Computed values

compound; case; theory; remark; result
hydroxylated α-Al2O3(0001), with 15.3 bridging OH per nm²; "band of the antisymmetric Al-O stretch of OH bonded to three Al (mixed with the skeletal bend at Al bonded to six O; one mode per cell) at the reacting site after the step O-SiMe3* + AlMe3 → O-AlMe2* + SiMe4 (earlier: SiMe3(NMe2) binds at O-H and loses NMe2 as HNMe2), 1.4 nm² cell"; PBEsol; "not checked against measurements; the product may have lower forms; less sure, as it couples to atoms that were held"; infrared intensity (per cell, field normal to the surface) 6.6 km/mol
bulk GaP (F-43m) in which 1.56% of the phosphorus sites are occupied by silicon (impurity density 3.9×10²⁰ cm⁻³); periodic array of neutral dopants, at the undoped r2SCAN lattice, no spin-orbit coupling; LAK on r2SCAN geometries; not checked against measurements; calculated band gap of the undoped host 2.251 eV
O vacancy with 2 H atoms added near the interface between orthorhombic Hf₀.₅Zr₀.₅O₂(100) and amorphous SiO₂; 1.9 Å into the amorphous SiO2 from interface 1; HISS; "one site in one model; the passivant doesn't stay bonded at the defect; not checked against measurements"; "binding energy (positive if bound) relative to 2 free H atoms (charge 0 before and after) 4.34 eV; binding energy (positive if bound) relative to 2 free H atoms (Fermi level at mid-gap of orthorhombic Hf0.5Zr0.5O2) 6.56 eV"
single gas-phase pair of neutral Ta and Pb atoms; lowest electronic state found, classical scattering by the repulsive part of the potential, by centre-of-mass energy; scalar-relativistic CCSD(T); "not checked against measurements; less sure, as one determinant describes the pair poorly"; "momentum-transfer cross section (at 100 eV) 5.98 Å²; momentum-transfer cross section (at 300 eV) 3.90 Å²"
bulk AlSb (F-43m) in which 3.12% of the aluminum sites are occupied by cadmium (impurity density 5.4×10²⁰ cm⁻³); periodic array of neutral dopants, at the undoped r2SCAN+rVV10 lattice; r2SCAN; not checked against measurements; "mean linear lattice strain if the cell were freed 0.136 %; linear lattice strain per dopant density 2.54 Å³; calculated change in the band gap from the dopants' lattice strain alone 0.006 eV"
amorphous indium gallium zinc oxide with an atomic ratio of In:Ga:Zn = 3:2:1; "In atom (bonded to 5 O; 3.07 Å from the defect) at interstitial H (charge -1; as a hydroxyl; nearest metals In at 2.4 Å, Zn at 2.4 Å, In at 2.5 Å, Ga at 2.6 Å and In at 3.1 Å)"; LAK on r2SCAN geometries; "such values missed their lab check, which had only other elements; a learned potential made the glass; metals trap two of the electrons, and in HSE06 such forms are almost never as stable as charge +1"; quadrupole coupling C_Q of ¹¹⁵In -115 MHz
ferroelectric o-phase (Pca21) Hf₀.₅Zr₀.₅O₂ (111) layer between two grounded Ru (0001) contacts; 6 cation planes thick, ordered alloy, hcp Ru strained to fit the film, abrupt single-domain model, polarization counted from cubic fluorite, with W in place of the metal of the electrode's first plane at its top interface, at the top electrode; PBEsol on r2SCAN+rVV10 geometries; "the same calculation in r2SCAN+rVV10 missed its lab check; includes any change in the interface's bonding"; change in the electron barrier on polarization switching (pointing away from the electrode minus toward it) 0.26 eV
a single Ni adatom on Cu(100) under 3% of biaxial compression; -; r2SCAN+rVV10; -; "distance to the nearest Cu atom (at the easiest hop's saddle) 2.28 Å; height above the clean surface's outermost atom (at the easiest hop's saddle) 1.84 Å; Bader charge (at the easiest hop's saddle) 0.08 e; magnitude of its Hirshfeld spin moment (at the easiest hop's saddle) 1.10 μB"
gas-phase protolysis Co(acac)2 + HN(CH3)2 → Co(N(CH3)2)(acac) + Hacac; Hacac: acetylacetone (enol), acac: acetylacetonate; ωB97X-D3(BJ); -; "reaction entropy at 298 K and 1 bar 33.9 J/(mol K); zero-point contribution to the reaction enthalpy -4.8 kJ/mol"
m-ZrO₂; iridium on the zirconium site, net spin 2 μB at charge +1 and 1 μB at charge 0; r2SCAN; "the spin is unsure; such barriers missed their lab check, and real ones can be far lower"; Marcus capture barrier (electron capture at charge +1) 1.61 eV
wurtzite Al₀.₆₇Sc₀.₃₃N(0001) thin-film capacitor with its top and bottom Pt(111) electrodes shorted together; 8 cation planes thick, ordered alloy with zigzag chains of the rarer cation, fcc Pt strained to fit the film, abrupt single-domain model, with Ti in place of the metal of the electrode's first plane at its top interface; LDA on r2SCAN+rVV10 geometries; "not checked against measurements; an electrode reconstructed"; "difference between the polarities in the two interfaces' mean electron barrier (polarized up minus down) -0.18 eV; energy difference between the polarities (polarized up minus down) 2.89 J/m²"
Ga₂O₃ in the amorphous state; O atom (bonded to 2 Ga at 1.82 to 1.84 Å), defect-free, quenched sample 6; HSE06 on r2SCAN geometries; "such values missed their lab check; a learned potential made the glass; the sign means little, as η is near 1"; quadrupole coupling C_Q of ¹⁷O -5.71 MHz
CH₃CCH₂N(CH₃)CH₃ on Al-terminated Ni₂Al₃(101̄1); -; optB88-vdW//rev-vdW-DF2; the same calculation in rev-vdW-DF2 missed its lab check; formation energy (against CH4(g), NH3(g) and H2(g)) 2.92 eV
bare w-ZnO(101̄0); "Mo atom (in ClMoO2; bonded to 2 O and Cl, and to 2 O of the surface) of reacted MoO2Cl2 (split into ClMoO2 (on O and Zn) and Cl (on Zn)), coverage 0.75 per nm²"; PBEsol ΔSCF on r2SCAN+rVV10 geometries; "its lab check passed, but had no case like this; its calibration, in a metal, may not carry over; other products may be lower; less sure, as electrons probably drifted into a level that the hole pulls down; functionals disagree widely; less sure for a transition metal in a compound"; core-level Mo 3d5/2 binding energy (from the vacuum level of the adsorbate-free surface, calibrated to one measured line) 236.68 eV
Al vacancy in the interfacial region of pseudomorphic Al₀.₅Ga₀.₅N on GaN(0001); 1.6 Å into the Al0.5Ga0.5N from interface 1, the Ga face, (0001), of GaN against Al0.5Ga0.5N, at a site bonded to 4 N; HISS; "one site in one model; the defect moves or rebonds away from this site; the same calculation in HSE06 missed its lab check"; "transition level above valence band of GaN (+4/+3) 0.42 eV; transition level above valence band of GaN (+3/0) 1.13 eV"
P63mc phase of GaN incorporating 2.7×10²¹ Sn atoms per cm³ in place of 6.25% of its N atoms; periodic array of neutral dopants, at the undoped r2SCAN lattice, no spin-orbit coupling; HSE06 on r2SCAN geometries; not checked against measurements; "shift of the valence band edge on doping (aligned at the host's cores) -0.147 eV; spectral weight kept by the valence band edge 64 %; share of the valence band edge on Sn 0.4 %; spin splitting of the valence band edge (minority minus majority) 0.010 eV; shift of the conduction band edge on doping (aligned at the host's cores) -0.111 eV; spectral weight kept by the conduction band edge 74 %"
amorphous Al₂O₃ capped with amorphous ZrO₂; "O atom (bonded to 4 Zr at 2.04 to 2.30 Å; 2.4 Å from the defect's centre; 6.0 Å into the amorphous ZrO2 from the other interface) at an O vacancy (charge +1; spin moment 1 μB; 5.7 Å into the amorphous ZrO2 from the interface) in a stack"; PBEsol ΔSCF on HSE06 geometries; "atoms' shifts narrowly missed their lab check; one small model of the interface; the mean of any spin-split line"; core-level O 1s binding-energy shift (relative to the mean line inside the amorphous ZrO2 without the defect) 0.87 eV
amorphous indium gallium zinc oxide with an atomic ratio of In:Ga:Zn = 1:3:2; "O atom (bonded to 2 In and 1 Ga; 2.58 Å from the defect) at an O vacancy holding one H (charge -1; as H on metal; the missing O was bonded to 2 Ga and 1 Zn; nearest metals Ga at 1.6 Å, Zn at 1.7 Å, Ga at 1.9 Å, Ga at 2.9 Å and Zn at 3.4 Å)"; LAK on r2SCAN geometries; "such values missed their lab check; a learned potential made the glass; it may ionize in a larger cell; metals trap two of the electrons, and in HSE06 such forms are almost never as stable as charge +1"; quadrupole coupling C_Q of ¹⁷O 3.80 MHz
breaking of the Si-N bond of Si(OSiH₃)₃-NHSiH₃ by HF together with H₃PO₄ in water (silicon oxynitride cluster model); 3 further explicit waters, etchant at 1 mol/L, its parts already together, associative path; LC-ωPBE-D3(BJ)/SMD//B3LYP-D4; "this method missed its lab check; the change with temperature is unreliable; ωB97M-V's Si-N barriers are far below those from measured etch rates"; "log10 of the Eyring rate per bond in s⁻¹ (80 °C, 1 mol/L of preassociated etchant) 3.2; log10 of the Eyring rate per bond in s⁻¹ (160 °C, 1 mol/L of preassociated etchant) 2.9"
single Ba impurity in porous organosilicate glass (SiCOH) with methyl groups numbering two-thirds of the Si atoms; charge 0, mean over cells' lowest sites; HSE06 on r2SCAN geometries; "not checked against measurements; the glass is a bond-switching model"; solution energy (against a free Ba atom) -1.70 eV
amorphous ZnSnO3; reaction Zn-O + HCl → Zn-Cl + H-O of one molecule with one Zn-O bond, at one 2 Å bond picked for a low transition state and for a low product, with the attacked Zn bonded to 4 O, and the leaving O to 1 Zn and 2 Sn at angles of 102° and 117° to the bond, in the product; r2SCAN+rVV10; "a learned potential made the glass; other bonds change too; the molecule falls apart with no barrier"; "Bader charge of the attacked Zn 1.30 e; Bader charge of the leaving O -1.28 e; Bader charge of the molecule's Cl -0.64 e; Bader charge of the transferred H 0.60 e"
Ge(100)-2×1 with the dangling bond of every dimer atom saturated by one Br; "etch step (*Ge)GeBr3 + HCl(g) → *GeH + GeBr3Cl(g) (HCl breaking the last Ge-Ge back bond; once the site has reacted with 2 Br2), 1.28 nm² cell"; r2SCAN+rVV10; "includes the strain of a crowded layer; may include the relief of strain in an etched pit; other bonds change too"; length of the new Ge-H bond in the product 1.52 Å
LaCl3(10-10); reaction La(tfac)3* → La vacancy + La(tfac)3(g) (tfac = trifluoroacetylacetonate) at a top La atom (originally bonded to 8 Cl), 1.96 nm² cell; ωB97M-V//r2SCAN+rVV10; not checked against measurements; desorption energy of the etch product 4.63 eV
bare GaN(101̄0) surface; "surface Ga atom (bonded to 3 N, and to O of the adsorbate; 0.1 Å below the adsorbate-free surface's top heavy atom) beside intact adsorbed MeOH, coverage 1.01 per nm²"; HSE06 ΔSCF on r2SCAN+rVV10 geometries; "its lab check passed, but had no case like this; at best metastable, as a reacted form is lower"; core-level Ga 2p3/2 binding-energy shift (relative to the substrate's own line) 0.55 eV